otherwise H-covered Si(001)-2×1, reaction PH2* + H* → PH* + H2(g) (elimination from an adsorbed fragment; the group's H leaves with the other site's H, and its P atom bonds to that site) at the two atoms of one dimer (Si-PH2 and Si-H), 2.36 nm² cell | transition-state theory on HSE06-D3(BJ)//r2SCAN+rVV10 (remark: not checked against measurements; a spin crossing wasn't calculated) | decadic logarithm of the kinetic constant for passing over the barrier, k in s⁻¹, at 400 °C: -4.0 | decadic logarithm of the kinetic constant for passing over the barrier, k in s⁻¹, at 600 °C: 0.2 | decadic logarithm of the kinetic constant for passing over the barrier, k in s⁻¹, at 800 °C: 2.9 | decadic logarithm of the kinetic constant for passing over the barrier, k in s⁻¹, at 1000 °C: 4.7